| Crystal | Space group | System | Method | Remark | Result | experiment |
|---|---|---|---|---|---|---|
| CdZrSi2O7 | C2 | - | optB86b-vdW | - | onset of strong absorption (10 per μm) 4.812 eV; reflectance at 589 nm 10.29 %; refractive index at 589 nm 1.944; extinction coefficient at 589 nm 0.000; refractive index at 193 nm 1.907; extinction coefficient at 193 nm 0.662 | - |
| potassium cyanide | Cc | under 0.5 GPa pressure | PBEsol | - | onset of strong absorption (10 per μm) 6.021 eV; reflectance at 589 nm 5.219 %; refractive index at 589 nm 1.592; extinction coefficient at 589 nm 0.000; refractive index at 193 nm 2.018; extinction coefficient at 193 nm 0.318 | KCN (cubic, Fm-3m) at ambient pressure: refractive index = 1.41 (at 589 nm) |
| H6FeO3F3 | R3m | - | HSE06 | not the ground state; doubtful: the result may have an error that comes from the set-up or the analysis | onset of strong absorption (10 per μm) 5.829 eV; reflectance at 589 nm 3.742 %; refractive index at 589 nm 1.480; refractive index at 193 nm 1.541; extinction coefficient at 193 nm 0.459 | - |
| TlAlPo2 | I4/mcm | +3% biaxial strain parallel to (001) | HSEsol | - | onset of strong absorption (10 per μm) 1.820 eV; reflectance at 589 nm 36.62 %; refractive index at 589 nm 3.938; extinction coefficient at 589 nm 0.684; refractive index at 193 nm 1.279; extinction coefficient at 193 nm 2.282 | - |
| SrCu2GeS4 | I-42m | lattice parameters set to CaCu2GeS4 values | AK13 | - | onset of strong absorption (10 per μm) 2.474 eV; reflectance at 589 nm 22.01 %; refractive index at 589 nm 2.768; extinction coefficient at 589 nm 0.009; refractive index at 193 nm 2.179; extinction coefficient at 193 nm 0.757 | - |
| Mo3WSe12 | Cm | - | r2SCAN+rVV10 | - | onset of strong absorption (10 per μm) 1.172 eV; reflectance at 589 nm 40.51 %; refractive index at 589 nm 3.510; extinction coefficient at 589 nm 1.806; refractive index at 193 nm 1.147; extinction coefficient at 193 nm 1.447 | - |
| InWN3 | Pmc21 | lattice parameters set to YWN3 values | PBEsol | - | onset of strong absorption (10 per μm) 1.768 eV; reflectance at 589 nm 43.15 %; refractive index at 589 nm 4.246; extinction coefficient at 589 nm 1.535; refractive index at 193 nm 2.268; extinction coefficient at 193 nm 1.947 | - |
| InCdGaF6 | P312 | - | SOGGA11-X | - | onset of strong absorption (10 per μm) 5.874 eV; reflectance at 589 nm 4.505 %; refractive index at 589 nm 1.539; extinction coefficient at 589 nm 0.000; refractive index at 193 nm 1.583; extinction coefficient at 193 nm 0.990 | - |
| Ba2Bi2O5 | P21/c | - | SCAN | - | onset of strong absorption (10 per μm) 3.195 eV; reflectance at 589 nm 17.84 %; refractive index at 589 nm 2.463; extinction coefficient at 589 nm 0.000; refractive index at 193 nm 1.881; extinction coefficient at 193 nm 1.360 | - |
| Te2O2SeS | Pm | +1% biaxial strain in the (001) plane | r2SCAN+D3(BJ) | - | onset of strong absorption (10 per μm) 2.419 eV; reflectance at 589 nm 34.15 %; refractive index at 589 nm 3.805; extinction coefficient at 589 nm 0.164; refractive index at 193 nm 1.101; extinction coefficient at 193 nm 1.735 | - |
| Sr3MoO6 | C2/m | at 10 GPa | CAM-B3LYP | - | onset of strong absorption (10 per μm) 7.358 eV; reflectance at 589 nm 9.453 %; refractive index at 589 nm 1.888; extinction coefficient at 589 nm 0.000; refractive index at 193 nm 2.231; extinction coefficient at 193 nm 0.000 | - |
| ilmenite-type ZnGeO3 | R-3 | -0.75% biaxial strain in the (11-20) plane | PBEsol | - | onset of strong absorption (10 per μm) 4.073 eV; reflectance at 589 nm 13.81 %; refractive index at 589 nm 2.183; extinction coefficient at 589 nm 0.000; refractive index at 193 nm 2.284; extinction coefficient at 193 nm 0.713 | - |
| HfSn2PtS8 | P3m1 | +3.6% biaxial strain in the (0001) plane | r²SCAN | - | onset of strong absorption (10 per μm) 1.919 eV; reflectance at 589 nm 33.56 %; refractive index at 589 nm 3.535; extinction coefficient at 589 nm 0.848; refractive index at 193 nm 2.209; extinction coefficient at 193 nm 1.761 | - |
| RbAgC2N2 | R-3m | - | HSE06 | - | onset of strong absorption (10 per μm) 5.082 eV; reflectance at 589 nm 4.736 %; refractive index at 589 nm 1.556; extinction coefficient at 589 nm 0.000; refractive index at 193 nm 1.917; extinction coefficient at 193 nm 0.199 | - |
| ScAl3N4 | Amm2 | C2 ordering | revTPSS | - | onset of strong absorption (10 per μm) 3.977 eV; reflectance at 589 nm 17.88 %; refractive index at 589 nm 2.465; extinction coefficient at 589 nm 0.000; refractive index at 193 nm 2.312; extinction coefficient at 193 nm 1.375 | - |
| K2MgCl2I2 | I4/mmm | - | QSGW | - | onset of strong absorption (10 per μm) 7.990 eV; reflectance at 589 nm 6.180 %; refractive index at 589 nm 1.662; extinction coefficient at 589 nm 0.000; refractive index at 193 nm 1.906; extinction coefficient at 193 nm 0.000 | - |
| copper(I) gallium oxide | Pna21 | -0.8% uniaxial deformation along [001] | r²SCAN | - | onset of strong absorption (10 per μm) 2.308 eV; reflectance at 589 nm 16.17 %; refractive index at 589 nm 2.252; extinction coefficient at 589 nm 0.412; refractive index at 193 nm 1.889; extinction coefficient at 193 nm 0.694 | - |
| Li6PO5I | F-43m | - | PBEsol | - | onset of strong absorption (10 per μm) 5.989 eV; reflectance at 589 nm 9.388 %; refractive index at 589 nm 1.883; extinction coefficient at 589 nm 0.000; refractive index at 193 nm 2.950; extinction coefficient at 193 nm 0.400 | - |
| TlI-type stannous sulfide | - | +0.8% uniaxial deformation along [010] | LDA | - | onset of strong absorption (10 per μm) 1.290 eV; reflectance at 589 nm 55.84 %; refractive index at 589 nm 5.324; extinction coefficient at 589 nm 2.870; refractive index at 193 nm 1.050; extinction coefficient at 193 nm 2.039 | unstrained SnS (orthorhombic): refractive index = 3.6 (single crystal, infrared, extrapolated to zero wavelength, excluding lattice and free-carrier parts, infrared reflection) |
| elemental nitrogen | P63/mmc | under 1 GPa pressure | rev-vdW-DF2 | - | onset of strong absorption (10 per μm) 7.315 eV; reflectance at 589 nm 3.776 %; refractive index at 589 nm 1.482; extinction coefficient at 589 nm 0.000; refractive index at 193 nm 1.702; extinction coefficient at 193 nm 0.000 | N2 (solid) at ambient pressure: refractive index = 1.22 (4 K) |
| ScGa2InN4 | Pmm2 | - | PBE0 | - | onset of strong absorption (10 per μm) 4.080 eV; reflectance at 589 nm 16.25 %; refractive index at 589 nm 2.350; extinction coefficient at 589 nm 0.000; refractive index at 193 nm 3.199; extinction coefficient at 193 nm 0.956 | - |
| Cd3MnS3Se | Amm2 | - | r2SCANh | - | onset of strong absorption (10 per μm) 3.415 eV; reflectance at 589 nm 20.52 %; refractive index at 589 nm 2.654; extinction coefficient at 589 nm 0.075; refractive index at 193 nm 2.547; extinction coefficient at 193 nm 1.253 | - |
| tetragonal perovskite strontium tin oxide | - | -3.6% uniaxial deformation along [110] | r²SCAN | - | onset of strong absorption (10 per μm) 4.278 eV; reflectance at 589 nm 11.25 %; refractive index at 589 nm 2.009; extinction coefficient at 589 nm 0.000; refractive index at 193 nm 2.301; extinction coefficient at 193 nm 0.324 | - |
| CaHfN2 | I41/amd | - | r²SCAN | - | onset of strong absorption (10 per μm) 2.173 eV; reflectance at 589 nm 28.30 %; refractive index at 589 nm 3.222; extinction coefficient at 589 nm 0.386; refractive index at 193 nm 2.431; extinction coefficient at 193 nm 1.924 | - |
| antiperovskite Sr3GeO | Pnma | - | r²SCAN | doubtful: the k-mesh, or the interpolation on it, may be too coarse | onset of strong absorption (10 per μm) 0.989 eV; reflectance at 589 nm 38.81 %; refractive index at 589 nm 3.828; extinction coefficient at 589 nm 1.310 | - |
| PbGeP2 | I-42d | - | MS1 | - | onset of strong absorption (10 per μm) 1.278 eV; reflectance at 589 nm 53.60 %; refractive index at 589 nm 4.623; extinction coefficient at 589 nm 2.870; refractive index at 193 nm 0.991; extinction coefficient at 193 nm 2.309 | - |
| calcium fluoride hydride | Pmmn | - | r²SCAN | - | onset of strong absorption (10 per μm) 4.707 eV; reflectance at 589 nm 6.968 %; refractive index at 589 nm 1.717; extinction coefficient at 589 nm 0.000; refractive index at 193 nm 1.846; extinction coefficient at 193 nm 0.733 | - |
| α-dimagnesium tricarbide | - | - | B3LYP | - | onset of strong absorption (10 per μm) 4.265 eV; reflectance at 589 nm 16.69 %; refractive index at 589 nm 2.381; extinction coefficient at 589 nm 0.000; refractive index at 193 nm 1.740; extinction coefficient at 193 nm 1.797 | - |
| Mg2PbZnSe4 | Pm | - | r²SCAN | - | onset of strong absorption (10 per μm) 2.527 eV; reflectance at 589 nm 25.80 %; refractive index at 589 nm 3.062; extinction coefficient at 589 nm 0.084; refractive index at 193 nm 1.922; extinction coefficient at 193 nm 1.703 | - |
| PbGeAs2 | I-42d | - | M06-2X | - | onset of strong absorption (10 per μm) 3.151 eV; reflectance at 589 nm 36.93 %; refractive index at 589 nm 4.098; extinction coefficient at 589 nm 0.000; refractive index at 193 nm 2.183; extinction coefficient at 193 nm 3.115 | - |
| Y2SiCrO8 | I-4 | under 4 GPa pressure | PBEsol | - | onset of strong absorption (10 per μm) 2.032 eV; reflectance at 589 nm 23.16 %; refractive index at 589 nm 2.731; extinction coefficient at 589 nm 0.544; refractive index at 193 nm 2.397; extinction coefficient at 193 nm 0.729 | - |
| ScB3N4 | P-43m | P-42m ordering | PBEsol | - | onset of strong absorption (10 per μm) 3.558 eV; reflectance at 589 nm 21.25 %; refractive index at 589 nm 2.711; extinction coefficient at 589 nm 0.000; refractive index at 193 nm 2.563 | - |